Calculated properties

* Bi$_2$Sn$_3$PdSr$_3$ [P31m], neutral antisite Sn on the Bi sublattice ($\mathrm{Sn_{Bi}}$), 27-atom cell: r2SCAN average outward displacement of the defect's nearest neighbors -0.044 Å, max. displacement of host atoms 0.111 Å
* WSTe [Cm], neutral S vacancy (site 3 of 4), 24-atom cell, from the pure elements: BEEF-vdW (remark: doubtful: it includes the strain energy of another functional's geometry) defect formation enthalpy ΔH$_f$ 3.03 eV
* CoIr$_2$Mo [I4/mmm], neutral antisite Co on the Mo sublattice ($\mathrm{Co_{Mo}}$), 32-atom cell: PBEsol DOS within ~0.4 eV of E$_F$ 1.013 states/eV per atom, spin polarisation near the Fermi level -14.04 %, total magnetization of the cell 10.63 μ_B, maximum atom-resolved spin moment 1.275 μ_B
* HfPtGe [Pnma], neutral Ge vacancy, 24-atom cell, from the pure elements: rSCAN (remark: doubtful: it includes the strain energy of another functional's geometry) defect formation enthalpy ΔH$_f$ 2.11 eV
* Co$_5$V [Cmmm]: PBEsol+SOC (remark: doubtful) net spin moment 0.73 μB per atom
* VSr$_3$N$_3$ [Cmcm], neutral missing N atom ($\mathrm{Va_{N}}$) (site 1 of 2), 28-atom cell, from the pure elements: BLYP (remark: doubtful: it includes the strain energy of another functional's geometry) defect formation enthalpy ΔH$_f$ 3.82 eV
* IrHfSb [P$\bar{4}$2m]: r2SCAN K$_0$ 155 GPa
* Ga$_3$Rh$_4$Sc [R$\bar{3}$m], Pd substitutional on Rh ($\mathrm{Pd_{Rh}}$) (8-fold site), 1 in 16: mBEEF DOS within ~0.4 eV of E$_F$ 0.357 states/eV per atom
* Zn$_5$Pt$_6$Mn (010) [Cmmm], 6.0 Å film: HSE06 (remark: not the ground state; doubtful) DOS within ~0.2 eV of E$_F$ 0.184 states/eV per atom
* NiPt$_5$Co$_4$ [P4/mmm], Mn substitutional on Co ($\mathrm{Mn_{Co}}$) (site 2 of 2), 25% Mn: LDA+SOC DOS within ~0.4 eV of E$_F$ 1.400 states/eV per atom, total magnetization of the cell 10.95 μ_B, maximum atom-resolved spin moment 3.272 μ_B, largest magnitude of the atomic orbital moment μ$_L$ 0.082 μ_B
* AuNiPd$_2$ (110) [P4/mmm], 5.9 Å film: HSE12 (remark: doubtful: the cells may be in different spin or electronic states, so their differences needn't come from the stated change) net spin moment 0.49 μB per atom
* Ga$_2$Ti$_3$N (001) [P4$_1$32], 8.5 Å film: r²SCAN+rVV10 DOS within ~0.2 eV of E$_F$ 0.642 states/eV per atom
* TiCo2Pt [P42/mmc], Sc substituting for Ti, 1 in 8: r2SCAN (remark: doubtful) DOS within ~0.4 eV of E$_F$ 0.574 states/eV per atom, spin polarisation near the Fermi level -81.33 %, total magnetization of the cell 15.2 μ_B, maximum atom-resolved spin moment 1.387 μ_B
* full-Heusler Pd$_2$MgSb (110), 6.8 Å film: WC DOS within ~0.2 eV of E$_F$ 0.554 states/eV per atom
* Nb3Si2 [P4/mbm], Zr substituting for Nb (6-fold site), 1 in 18: MACE-MPA-0 (machine-learned potential) substitution energy -0.40 eV
* Al$_7$Ni$_5$Rh$_2$ [P2/m], neutral antisite Rh on the Al sublattice ($\mathrm{Rh_{Al}}$) (site 4 of 4), 28-atom cell, from the pure elements: SevenNet-0 (machine-learned potential) defect formation enthalpy ΔH$_f$ 0.99 eV
* NiCo$_5$Fe$_6$ (10$\bar{1}$0) [P$\bar{3}$m1], 3.4 Å film: r2SCAN net spin moment 2.40 μB per atom
* ScGeSb3Te7 [P3m1], Si substituting for Sb (site 3 of 3), 1 in 9: rVV10 (remark: doubtful: the moment doesn't fit the electron count, so bands are partly filled on this k-mesh) total magnetization of the cell 0.549 μ_B, maximum atom-resolved spin moment 0.068 μ_B
* SnNb$_5$ (100) [Cmmm], 9.2 Å film: PBEsol DOS within ~0.2 eV of E$_F$ 0.950 states/eV per atom
* CoLaGeN [P4/nmm]: PBEsol lowest zone-center optical phonon frequency (negative if imaginary) 101.5 cm^-1
* PtCo$_2$ [P$\bar{3}$m1]: SCAN DOS within ~0.4 eV of E$_F$ 0.826 states/eV per atom, spin polarisation near the Fermi level -64.80 %, maximum atom-resolved spin moment 1.974 μ_B
* Cd$_4$PbTe$_5$ [Imm2]: HSE06 volume 37.6 A^3/atom
* MnSb$_2$S$_4$ [P$\bar{1}$], Cl substitutional on S ($\mathrm{Cl_{S}}$) (site 2 of 4), 1 in 16: r2SCAN (remark: not the ground state; doubtful: it includes the strain energy of another functional's geometry) substitution energy 0.37 eV
* SnZnCdSe$_4$ [I$\bar{4}$], neutral missing Sn atom ($\mathrm{v_{Sn}}$), 35-atom cell: r2SCAN average outward displacement of the defect's nearest neighbors -0.538 Å, max. displacement of host atoms 2.004 Å
* Ni$_4$W [I4/m]: r2SCAN a-axis length 5.684 Å, c lattice constant 3.515 Å [expt.: a = 5.73, c = 3.553 Å (tetragonal b.c., ordered, X-ray diffraction)]
* Ge$_2$Si$_5$C$_5$ [P3m1], Sn substitutional on Si ($\mathrm{Sn_{Si}}$) (site 3 of 5), 1 in 20: PBEsol DOS within ~0.4 eV of E$_F$ 0.130 states/eV per atom
* Al$_2$NiPd$_3$Zr$_2$ (11$\bar{2}$0) [P3m1], 4.2 Å film: PBEsol surface formation energy 1.89 J m-2
* Hf$_4$GePN$_2$ [P$\bar{6}$m2], neutral interstitial O atom ($\mathrm{O_{i}}$), 32-atom cell: rMS-RPBEl DOS within ~0.4 eV of E$_F$ 0.302 states/eV per atom
* Ge$_2$SnTe$_4$ [C2/m]: r2SCAN heat of formation -0.06 eV atom⁻¹
* CuZrSiP [P4/nmm], Fe substitutional on Cu ($\mathrm{Fe_{Cu}}$), 1 in 8: r2SCAN (remark: doubtful) DOS within ~0.4 eV of E$_F$ 0.198 states/eV per atom
* MnMoV$_2$ (110) [Fm$\bar{3}$m], 4.2 Å film: HSE06 (remark: doubtful: it includes the strain energy of another functional's geometry) surface formation energy 3.08 J m-2
* zeta-V2O5 [C2/m]: PBEsol+DMFT maximum long-time d-shell magnetic moment in the paramagnetic phase 0.062 μ_B, instantaneous d-shell moment (maximum over sites) 1.465 μ_B